First-principles data

crystal	method	remark	result
ZrNCl/CdI₂ vdW heterojunction	r²SCAN+rVV10 with HSE06 band edges	-	conduction-band edge of ZrNCl above that of CdI₂ -0.996 eV
PtSeS on Cu2WS4	r²SCAN+rVV10 with HSE06 band edges	-	conduction-band edge of PtSeS above that of Cu₂WS₄ -0.679 eV
LaOBr/GeI₂ vdW heterojunction	r²SCAN+rVV10 with HSE06 band edges	-	conduction-band edge of LaOBr above that of GeI₂ 1.21 eV
SnS2 on SnS	r²SCAN+rVV10 with HSE06 band edges	unreliable, as it has next to no gap	conduction-band edge of SnS₂ above that of SnS -1.70 eV
Mo0.25W0.75Te2 on phosphorene	r²SCAN+rVV10 with HSE06 band edges	-	conduction-band edge of Mo₀.₂₅W₀.₇₅Te₂ above that of phosphorene 0.144 eV
SnSe₂/ZrS₂ vdW heterojunction	r²SCAN+rVV10 with HSE06 band edges	-	conduction-band edge of SnSe₂ above that of ZrS₂ -0.0722 eV
PtSe₂/PtTeSe vdW heterojunction	r²SCAN+rVV10 with HSE06 band edges	-	conduction-band edge of PtSe₂ above that of PtTeSe 0.334 eV
PtSeTe/MoTeSe vdW heterojunction	r²SCAN+rVV10 with HSE06 band edges	-	conduction-band edge of PtSeTe above that of MoTeSe 0.393 eV
HfSeS/MoSi₂N₄ vdW heterojunction	r²SCAN+rVV10 with HSE06 band edges	-	conduction-band edge of HfSeS above that of MoSi₂N₄ -1.18 eV
PtSeTe/SnSe₂ vdW heterojunction	r²SCAN+rVV10 with HSE06 band edges	unreliable, as it has next to no gap	conduction-band edge of PtSeTe above that of SnSe₂ 1.03 eV
ZrSe₂/Sb₂Te₃ vdW heterojunction	r²SCAN+rVV10 with HSE06 band edges	-	conduction-band edge of ZrSe₂ above that of Sb₂Te₃ -0.300 eV
MoSeTe/W₀.₅Mo₀.₅Se₂ vdW heterojunction	r²SCAN+rVV10 with HSE06 band edges	-	conduction-band edge of MoSeTe above that of W0.5Mo0.5Se2 0.222 eV
PtTe₂/WSTe vdW heterojunction	r²SCAN+rVV10 with HSE06 band edges	-	conduction-band edge of PtTe₂ above that of WSTe -0.847 eV
HgI₂/Cu₂WS₄ vdW heterojunction	r²SCAN+rVV10 with HSE06 band edges	-	conduction-band edge of HgI₂ above that of Cu₂WS₄ -0.0395 eV
MgI2 on WSe2	r²SCAN+rVV10 with HSE06 band edges	-	conduction-band edge of MgI₂ above that of WSe₂ 0.993 eV
CaI₂/PbI₂ vdW heterojunction	r²SCAN+rVV10 with HSE06 band edges	-	conduction-band edge of CaI₂ above that of PbI₂ 1.82 eV